Computed values

1. InGaZnO4 (amorphous, low density, 5.53 g/cm³), O atom (bonded to 1 In, 1 Ga and 2 Zn; 3.02 Å from the defect) at an O vacancy with one H 2.2 Å away (charge -1; as H on metal; the missing O was bonded to 2 In and 1 Ga; the metals nearest to the vacant site are In at 1.4 Å, In at 1.9 Å, Ga at 2.9 Å, Zn at 3.0 Å and Ga at 3.1 Å): LAK on r2SCAN geometries (remark: such values missed their lab check; a learned potential made the glass; it may ionize in a larger cell; metals trap two of the electrons, and in HSE06 such forms are almost never as stable as charge +1) C_Q(¹⁷O) -3.31 MHz
2. In-Ga-Zn oxide (amorphous, 3:1:1 metal atomic ratio), O atom (neighbours Ga at 1.90 Å (which has 4 O), Zn at 2.01 Å (4 O), In at 2.17 Å (5 O), In at 2.28 Å (6 O)), melt-quench model no. 6, without defects: DFT-r2SCAN (remark: not checked against measurements; a learned potential made the glass) O 1s binding energy shift in the initial-state approximation, relative to the O mean in the pristine film 0.43 eV
3. alpha-As2Te3 in C2/m, vanadium (V, which isn't a vacancy) on As's site, on the 4i site with 6 Te neighbours at a mean 2.87 Å, with the pure elements as reservoirs: rev-vdW-DF2 with HSE06 band edges (remark: not checked against measurements) formation energy with the Fermi level at midgap -0.56 eV, most stable charge state with the Fermi level at midgap 0.00 e
4. the reaction Rh(acac)(CO)2* + O* → Rh(CH3C(O)CHC(CH2)O)(CO)2* + OH* on Rh(211) precovered with 7.9 O per nm², 1.78 nm² cell, acac: acetylacetonate: harmonic transition-state theory on RPBE//rev-vdW-DF2 (remark: the surface itself rearranges; the layer rearranges into a higher form than its reference, and a lower one may exist; the barrier may be too high, as the path starts above the reactants' lowest state; may be too fast, as any rise to the separated fragments isn't counted) base-10 logarithm of the per-site forward rate constant in s⁻¹ at 200 °C and unit coverages -17.0, base-10 logarithm of the per-site forward rate constant in s⁻¹ at 300 °C and unit coverages -11.9, base-10 logarithm of the per-site forward rate constant in s⁻¹ at 400 °C and unit coverages -8.4
5. a 4-layer stack of GaS in AbbA CaaC BccB CbbC stacking, sites lettered from the bottom, anions in capitals: HSE06 on r2SCAN+rVV10 geometries (remark: not checked against measurements) theoretical bandgap energy 2.55 eV
6. a Si vacancy near the interface of SiO2 on Si(111), 1.9 Å into the Si from interface 1, at a site bonded to 4 Si: DFT-HSE06 (remark: one site in one model; the carrier is trapped on other atoms nearby) total spin magnetization in charge state -2 0.00 μ_B, shortest Si–Si internuclear distance across the vacancy with defect charge q = -2 2.43 angstrom
7. Pca2₁ Hf0.5Zr0.5O2 with Sc on 9.38% and V on 9.38% of the cation sites, stress-free, one Hf13Zr13Sc3V3O64 SQS, monodomain, 1 = long axis, 3 = polarization direction with fluorite as the nonpolar reference: DFT-r2SCAN (remark: not checked against measurements) second-order elastic constant C11 281 GPa, second-order elastic constant C22 345 GPa, second-order elastic constant C33 354 GPa, second-order elastic constant C23 118 GPa, second-order elastic constant C13 72 GPa, second-order elastic constant C12 101 GPa
8. β-Si3N4(0001) with 6.0 NH2 and 6.0 NH per nm², after adding 5.3 HCl per nm², one impact of a neutral 50 eV Ar atom, incident along the normal, aimed at a point 0.1 Å from the highest Si atom, on a line that passes 1.22 Å from H 4.1 Å above the top and 0.33 Å from H 3.1 Å above the top, slab at 0 K, at the moment of the greatest force on the projectile: PBEsol on r2SCAN geometries (remark: not checked against measurements; one trajectory, not a mean) PE vs. resting slab + distant projectile 9.56 eV
9. RhAl in Pm-3m, Ca on Al's site: optB86b-vdW on r2SCAN geometries (remark: not checked against measurements) solution energy of Ca relative to bulk Ca and bulk Al 1.76 eV
10. amorphous Al2O3 on amorphous In3GaZn2O8, O atom (bonded to 1 Zn at 1.96 Å, 2 In at 2.10 to 2.16 Å and 1 Ga at 2.14 Å; 5.0 Å from the defect's centre; 6.8 Å into the amorphous In3GaZn2O8 from the interface) at an O vacancy (charge +2; 6.8 Å into the amorphous In3GaZn2O8 from the interface) in a stack: r2SCAN ΔSCF on HSE06 geometries (remark: atoms' shifts narrowly missed their lab check; one small model of the interface; includes a wider rearrangement of the stack; an unsure alignment) ΔBE(O 1s) vs. the interior mean of defect-free amorphous In3GaZn2O8 0.10 eV
11. NF3/Si(110):H, with each top-layer Si bonded to a single H, intact molecule, surface coverage 0.80 nm^-2: ωB97M-V//r2SCAN+rVV10 (remark: not checked against measurements; at best metastable, as a reacted form is lower in r2SCAN+rVV10) energy of adsorption, negative when adsorption is favorable -0.16 eV
12. ordered Hf0.5Zr0.5O2 in Pc, No. 7, C(O)–H(i) complex, at an O site coordinated by 1 Hf and 2 Zr (mean distance 2.11 Å), magnetic moment 0 μB in charge state +1 and 1 μB in charge state 0: DFT-HSE06 (remark: a lower electronic state was found; one charge is never the lowest (negative U); one vibration describes it poorly; from an extrapolated curve; such values missed their lab check) Huang–Rhys factor S for relaxation in charge state 0 from the geometry of charge state +1 82
13. anatase TiO2 (I41/amd) with F on 3.12% of the O sites (1.8×10²¹ cm⁻³), periodic array of neutral dopants, at the undoped r2SCAN lattice, no spin-orbit coupling: HSE06 on r2SCAN geometries (remark: this method missed its lab check) theoretical shift in bandgap energy from the undoped to the doped crystal (host-like band edges) -0.005 eV
14. In-Ga-O in the amorphous phase (In:Ga at. ratio 1:5), O atom (neighbours Ga at 1.94 Å (which has 3 O), Ga at 1.94 Å (5 O), In at 2.12 Å (6 O); 3.54 Å from the defect) at an O vacancy (charge 0; the missing O was bonded to 3 Ga; nearest metals Ga at 1.9 Å, Ga at 2.2 Å, Ga at 2.4 Å, Ga at 2.6 Å and Ga at 3.9 Å): r2SCAN ΔSCF (remark: not checked against measurements; a learned potential made the glass) ΔBE(O 1s) relative to the O mean in the defect-free film -1.04 eV
15. α-alumina, C(O)–F(O) complex, charge 0, spin 1/2, about C1 symmetry, nucleus: C with 4 Al at 1.90 to 1.97 Å, part of the defect and with the most spin: r2SCAN on HSE06 geometries Voronoi atomic spin population ρ 0.736 electrons
16. anatase titanium dioxide in I4_1/amd, No. 141, Mn(Ti) center, charge +1, spin 2, about Cs symmetry, nucleus: O with 1 Mn at 1.94 Å and 2 Ti at 2.10 to 2.32 Å, 1.94 Å from the atom with the most spin: r2SCAN on HSE06 geometries (remark: a lower, rearranged state exists; a state with opposed spins is lower; the ground state is unsure) ¹⁷O quadrupole coupling constant -11.5 MHz, Voronoi atomic spin population ρ 0.805 electrons
17. adsorbate-free GaP(110), reaction Bi(CH3)3(g) → Bi(CH3)2* + CH3* (dissociative adsorption; Bi(CH3)2 goes to the P atom and CH3 to the Ga atom) at two bonded surface atoms (bare Ga and bare P), 1.25 nm² surface cell: transition-state theory on rev-vdW-DF2//r2SCAN+rVV10 (remark: r2SCAN+rVV10 missed its lab check on barriers) log10(r/s⁻¹) per free site from the gas at 1 Torr and 400 °C -1.4, log10(r/s⁻¹) per free site from the gas at 1 Torr and 550 °C -0.9, log10(r/s⁻¹) per free site from the gas at 1 Torr and 700 °C -0.6, base-10 log of the elementary-step rate constant, in s⁻¹, from the adsorbed initial state at 400 °C 4.3, base-10 log of the elementary-step rate constant, in s⁻¹, from the adsorbed initial state at 550 °C 5.8, base-10 log of the elementary-step rate constant, in s⁻¹, from the adsorbed initial state at 700 °C 6.7
18. alpha-quartz silica, C(Si)–S(O) complex, charge +1, spin 1/2, about C1 symmetry, nucleus: O with 2 Si at 1.61 Å, 3.15 Å from the atom with the most spin: r2SCAN on HSE06 geometries ¹⁷O quadrupole coupling constant -5.15 MHz, Voronoi atomic spin population ρ 0.010 electrons
19. cubic boron arsenide, Ti(B) center, M_tot = 0 μ_B at q = +1, M_tot = 1 μ_B at q = 0, metastable state at q = 0: DFT-HSE06 (remark: it has rearranged away from the named sites; such energies were too low in their lab check) Eem^vert (e⁻ capture, initial q = +1) 0.94 eV, vertical defect-to-conduction-band transition energy, initial charge 0 1.26 eV, Eem for hole capture at q = 0 (vertical, if radiative) 0.57 eV, vertical photoionization energy for hole emission from charge state +1 0.88 eV
20. reaction [TaOF2(OH)2(H2O)]⁻ + HF ⇌ [TaOF3(OH)(H2O)]⁻ + H2O in aqueous solution: DLPNO-CCSD(T)/CBS//B3LYP-D4 plus ωB97M-V/SMD solvation with no outer waters (remark: not checked against measurements, and ωB97M-V/SMD's mean absolute error on binding constants is 9.3 log units) base-10 logarithm of the equilibrium constant at 25 °C 9.7
21. pristine Ti(0001), ordered monolayer of the thiol C10H5F17S (R-SH → RS* + ½ H2, R = 1H,1H,2H,2H-perfluorodecyl): optB88-vdW on rev-vdW-DF2 geometries (remark: this kind of calculation missed its lab check; r2SCAN+rVV10's magnetism here may be an artefact; at one density or more, without spin, though the layer may be magnetic) grafting density σ with minimum energy per molecule (σ = 2.25, 2.69 or 3.37) 2.69 molecules/nm²
22. Zr in place of one Ta atom 4.2 Å below the Si-terminated TaSi2(10-12) surface: RPBE on rescaled rev-vdW-DF2 geometries (remark: the same calculation in rev-vdW-DF2 missed its lab check on pure metals) substitution energy E_sub (Zr on the Ta site, elemental solid reference states) -0.04 eV
23. 4H-silicon carbide, complex of a substitutional Ga impurity at the Si site and a substitutional vanadium impurity at the Si site, 4H polytype, charge -1, spin 1/2, on the hexagonal site of Si and the quasi-cubic site of Si, about Cs symmetry, nucleus: C with 3 Si at 1.87 Å and 1 V at 1.97 Å, 1.97 Å from the atom with the most spin, mean of 2 alike: r2SCAN on HSE06 geometries Voronoi atomic spin population ρ -0.008 electrons
24. ferroelectric Pca2_1 ZrO2(001) film sandwiched between Hf(0001) electrodes under short-circuit conditions, abrupt-interface single-domain slab with 8 cation planes, film lattice imposed in plane on hcp Hf, zero of polarization at cubic fluorite: PBEsol on r2SCAN+rVV10 geometries (remark: the same calculation in HSE06 missed its lab check) n-type SBH (polarization away from the interface) 0.58 eV, EC − EF at the interface that the polarisation points towards 0.42 eV, depth of the valence-band maximum below the electrode Fermi level (P away from the interface) 3.25 eV, EF − EV at the interface that the polarisation points towards 3.40 eV